First-principles data

* Ti5Rh2In4 (Pbam): r²SCAN NN Ti–Rh separation 2.55 angstrom, NN Rh–In separation 2.82 angstrom, Ti–Ti nearest-neighbor distance 2.88 angstrom
* CmTlPo2 (R-3m): r²SCAN+rVV10 Cm–Po nearest-neighbor distance 3.22 angstrom, NN Tl–Po separation 3.48 angstrom
* Tl3In2GaI6 (C2/m): r²SCAN+rVV10 NN Ga–I separation 3.28 angstrom, NN In–I separation 3.41 angstrom, NN Tl–I separation 3.44 angstrom
* RbNa2NbBr8 (P-1): r²SCAN+rVV10 NN Nb–Br separation 2.49 angstrom, NN Na–Br separation 2.72 angstrom, NN Rb–Br separation 3.46 angstrom
* Rb2CaPbF6 (Fm-3m): r²SCAN NN Ca–F separation 2.22 angstrom, NN Pb–F separation 2.40 angstrom, NN Rb–F separation 3.27 angstrom
* LaRh2O6 (P-31m): r²SCAN NN Rh–O separation 1.96 angstrom, NN La–O separation 2.43 angstrom
* La4PdAg3 (Pmm2): r²SCAN Ag–Ag nearest-neighbor distance 2.97 angstrom, NN Pd–Ag separation 2.99 angstrom, NN La–Pd separation 3.02 angstrom, NN La–Ag separation 3.14 angstrom
* La2Pd4AgSb3 (P-4m2): r²SCAN NN Pd–Sb separation 2.57 angstrom, NN Pd–Ag separation 2.66 angstrom, NN La–Pd separation 3.45 angstrom